At the r2SCAN level, Ti3C2N in Immm shows a density of states within about 0.2 eV of the Fermi energy of 0.249 states/eV per atom.

At the WC level, Au3Ag in P63/mmc shows a density of states within about 0.2 eV of the Fermi energy of 0.331 states/eV per atom.

According to SOGGA, the (001) face of NiBi2O6 in P42/mnm (d_slab = 9.8 Å) has a density of states within about 0.2 eV of the Fermi energy of 0.462 states/eV per atom, an electron spin polarization in an energy window around EF of -39.89 % and a highest spin magnetic moment among all atomic sites of 0.129 μB.

According to WC, the (0001) surface of BiAs3 in R-3m (11.0 Å film) has a density of states within about 0.2 eV of the Fermi energy of 0.190 states/eV per atom.

According to LDA, SrCaNi3 in P3m1 has a density of states within about 0.2 eV of the Fermi energy of 0.887 states/eV per atom.

At the HSE06 level, Co2AlSi in P4/mmm shows a density of states within about 0.2 eV of the Fermi energy of 0.221 states/eV per atom and a mean Fermi velocity ⟨vF⟩ of 7.433 10⁵ m/s.

According to WC+SOC, SnTe3 in P4/mmm has a density of states within about 0.2 eV of the Fermi energy of 0.515 states/eV per atom.

At the HSE06 level, the (101) face of SrGa6 in P4/nbm (d_slab = 7.2 Å) (remark: doubtful) shows a density of states within about 0.2 eV of the Fermi energy of 0.331 states/eV per atom.

At the r2SCAN level, the (100) face of BaWFeP2 in I-4m2 (d_slab = 3.8 Å) shows a density of states within about 0.2 eV of the Fermi energy of 0.496 states/eV per atom, an electron spin polarization in an energy window around EF of 16.07 % and a highest spin magnetic moment among all atomic sites of 2.560 μB.

According to vdW-DF3-opt1, Pt5Cu in C2/m has a density of states within about 0.2 eV of the Fermi energy of 1.190 states/eV per atom.

According to PBEsol, the (010) face of Ca2PtAu in Amm2 (d_slab = 3.9 Å) (remark: doubtful) has a density of states within about 0.2 eV of the Fermi energy of 0.611 states/eV per atom.

According to r²SCAN+rVV10, the (110) face of Sc4ZrNi5 in P4/mmm (d_slab = 4.4 Å) has a density of states within about 0.2 eV of the Fermi energy of 0.838 states/eV per atom.

According to mBEEF, the (10-10) face of Nb2CuAl3 in P63/mmc (d_slab = 4.4 Å) has a density of states within about 0.2 eV of the Fermi energy of 0.824 states/eV per atom.

At the r²SCAN-L level, a slab model of the (10-11) surface of Fr2BiF6 (thickness: approx. 8 Å, indexing: ordered cell) shows a density of states within about 0.2 eV of the Fermi energy of 0.573 states/eV per atom.

According to LDA, PdAuIn in R-3m has a density of states within about 0.2 eV of the Fermi energy of 0.425 states/eV per atom.

At the HSE06 level, La2AlSi in Amm2 shows a density of states within about 0.2 eV of the Fermi energy of 0.730 states/eV per atom and a mean Fermi velocity ⟨vF⟩ of 3.176 10⁵ m/s.

At the r²SCAN+rVV10 level, the (100) face of Ru2Ni3Al5 in Cmmm (d_slab = 8.1 Å) shows a density of states within about 0.2 eV of the Fermi energy of 0.623 states/eV per atom.

At the LDA level, the (100) face of Nb4W5 in I4/mmm (d_slab = 9.6 Å) (remark: doubtful) shows a density of states within about 0.2 eV of the Fermi energy of 0.991 states/eV per atom.

At the vdW-DF-C09 level, an atomically thin sheet of CdSnSeTe in R3m (N = 3 layers) shows a density of states within about 0.2 eV of the Fermi energy of 0.131 states/eV per atom.

According to r2SCAN, the (100) surface of TaNb2Mo5 in I4/mmm (9.0 Å film) has a density of states within about 0.2 eV of the Fermi energy of 0.733 states/eV per atom.

According to HSE12s, the (100) face of YZnRhGe2 in I-4m2 (d_slab = 8.0 Å) has a density of states within about 0.2 eV of the Fermi energy of 0.335 states/eV per atom.

At the HSE06 level, the (100) face of MoCr4 in I4/m (d_slab = 9.7 Å) shows a density of states within about 0.2 eV of the Fermi energy of 0.537 states/eV per atom.

At the r2SCAN level, the (110) face of Zr2NbAu in P4/mmm (d_slab = 4.8 Å) (remark: doubtful) shows a density of states within about 0.2 eV of the Fermi energy of 1.160 states/eV per atom.

According to r2SCAN, the (001) face of V in Pm-3n (d_slab = 4.1 Å) has a density of states within about 0.2 eV of the Fermi energy of 1.733 states/eV per atom.

According to HSE06, the (100) surface of BaAuIn2Ge in I4mm (4.7 Å film) has a density of states within about 0.2 eV of the Fermi energy of 0.427 states/eV per atom.

At the PBEsol level, SrYGa4 in I-4m2 shows a density of states within about 0.2 eV of the Fermi energy of 0.592 states/eV per atom, a modulus of rigidity (Hill average) of 39.83 GPa, a VRH-averaged elastic modulus E of 99.10 GPa, an elastic stiffness c11 of 94.52 GPa, an elastic stiffness c12 of 54.81 GPa and an elastic stiffness c13 of 34.15 GPa.

According to mBEEF, the (010) face of Ta2NbP in Cmcm (d_slab = 14.4 Å) has a density of states within about 0.2 eV of the Fermi energy of 0.653 states/eV per atom.

At the WC+SOC level, HfSbTe in Immm shows a density of states within about 0.2 eV of the Fermi energy of 0.127 states/eV per atom.

At the PBEsol level, the (001) surface of Co3Si in Cmcm (5.5 Å film) shows a density of states within about 0.2 eV of the Fermi energy of 1.241 states/eV per atom, an electron spin polarization in an energy window around EF of -48.61 % and a highest spin magnetic moment among all atomic sites of 1.735 μB.

According to MS-B86bl, the (100) face of CoPtCu2 in I4/mmm (d_slab = 7.3 Å) has a density of states within about 0.2 eV of the Fermi energy of 0.555 states/eV per atom, an electron spin polarization in an energy window around EF of -33.44 % and a highest spin magnetic moment among all atomic sites of 2.043 μB.

According to HSE06, a slab model of the (110) surface of MgMnRhPt (approx. thickness 9 Å, Cd instead of the outermost Mg) has a density of states within about 0.2 eV of the Fermi energy of 0.249 states/eV per atom, an electron spin polarization in an energy window around EF of -31.52 % and a highest spin magnetic moment among all atomic sites of 4.390 μB.

At the PBEsol level, the (010) face of Ta5Pt in Cmmm (d_slab = 6.7 Å) shows a density of states within about 0.2 eV of the Fermi energy of 1.149 states/eV per atom.